MgCuAs (P4/nmm), interstitial Mg
functional: r2SCAN with HSE06 band edges
remark: further charges may be stable
(2+/+) thermodynamic transition level above the valence band edge: 0.18 eV
(2+/+) thermodynamic transition level below the conduction band edge: 0.05 eV
(+/0) thermodynamic transition level above the valence band edge: 0.22 eV
(+/0) thermodynamic transition level below the conduction band edge: 0.01 eV

BaCaZnP2 (Cmc21), Fe on Zn's site
functional: r2SCAN+rVV10 with HSE06 band edges
number of unpaired electrons (q = +1): 5
number of unpaired electrons (q = 0): 4
number of unpaired electrons (q = -1): 3

LaRhO3 (Pnma), interstitial H
functional: r2SCAN with HSE06 band edges
(+/0) thermodynamic transition level above the valence band edge: 1.76 eV
(+/0) thermodynamic transition level below the conduction band edge: 0.38 eV
(0/−) thermodynamic transition level above the valence band edge: 2.03 eV
(0/−) thermodynamic transition level below the conduction band edge: 0.10 eV

wurtzite GaN (P63mc), interstitial N neighboring a P dopant on a N site
functional: hybrid DFT (HSE06)
remark: P_N–N_i(+5) has rearranged away from the named sites; P_N–N_i(+5) may not be converged; the host may rearrange around P_N–N_i(+5)
E_bind (energy released on pairing) for (P_N-N_i)^5+ formed from P_N^+ + N_i^3+ + h⁺: 3.31 eV

S5 Sc5 Si1 (C2/m)
functional: DFT (r2SCAN)
V/N: 19.8 Å³/atom

Mn1 O6 Sr2 Zr1 (Fm-3m), (311) surface, outermost layer SrO (out of SrO3), subsurface Mn, from the bulk band edges
functional: hybrid DFT (HSE06)
electron affinity: 1.65 eV

clathrate-I Na4Si23, (110) surface, outermost layer Na (out of NaSi), subsurface 2 Si
functional: DFT (r2SCAN)
electron work function: 3.63 eV

Cu4 In1 Y1 (F-43m), (100) surface, outermost layer Y, subsurface 2 Cu
functional: DFT (r2SCAN)
electron work function: 2.94 eV